Formula & Symmetry & System & Theory & Remark & Result \\
\hline
4H-SiC & P63mc & Al on Si's site, 4H polytype, charge 0, spin 1/2, on the hexagonal site of Si, about C1 symmetry, nucleus: C with 4 Si at 1.89 to 1.90 Å, 6.25 Å from the atom with the most spin & PBEsol on HSE06 geometries & the cell is far too small for this state; sensitive to the k-mesh; rough, as it's sensitive to the k-mesh & isotropic ¹³C hyperfine coupling constant 1.95 MHz; b(¹³C) (where A∥ = a + 2b) 3.74 MHz \\
C & Fd$\bar{3}$m & substitutional palladium, charge 0, spin 1, about C3v symmetry, nucleus: C with 4 C at 1.54 to 1.56 Å, 2.95 Å from the atom with the most spin, mean of 3 alike & DD-PBE0 on HSE06 geometries & - & isotropic ¹³C hyperfine coupling constant 7.44 MHz; b(¹³C) (where A∥ = a + 2b) -0.56 MHz; Voronoi spin population of the atom 0.018 electrons \\